First-principles data

[DFT-r2SCAN] monoclinic Au2 Pd1 Zn6 (C2/m), (100) slab, thickness t = 8.3 Å: mean NN distance = 2.588 Å, slab thickness between the outermost nuclei = 6.807 Å, shortest nearest-neighbor distance = 2.566 Å
[DFT-HSE06] Ba2TiFeO6 (Fm-3m), V substituting for Ti, 1 in 4: mean density of states in a window of roughly ±0.4 eV centred on E_F = 0.135 states/eV per atom, spin polarization around the Fermi energy = 73.06 %, total spin moment per cell = 17 Bohr magnetons, largest atomic spin magnetic moment = 3.957 Bohr magnetons
[DFT-PBEsol] trigonal As1 In3 N2 (P3m1), P_As (site 2 of 2), 1/6 substitution: substitution energy = -0.29 eV
[r²SCAN+rVV10] tetragonal Co8 Ta3 Ti1 (P-4m2), V_Ta[0] (next to 12 Co and 4 Ta), 24-atom simulation cell, with respect to the elemental phases (remark: doubtful: it includes the strain energy of another functional's geometry): defect formation enthalpy ΔH_f = 2.64 eV
[DFT-r2SCAN] rhombohedral Au1 Cu2 Y4 Zn1 (R-3m): lattice parameter a = 4.971 Å, unit cell dimension c = 24.51 Å
[HISS] orthorhombic Ag2 As1 Bi1 Cu4 Se8 (Amm2): volume = 23.9 Å^3/atom
[DFT-PBEsol] FePt3 (P63/mmc), neutral Pt vacancy, 24-atom cell, Pt-rich: defect formation enthalpy ΔH_f = 1.47 eV
[SevenNet-0 (machine-learned potential)] trigonal Ca1 O6 Ru2 (P-31m): volume = 13.1 Å^3/atom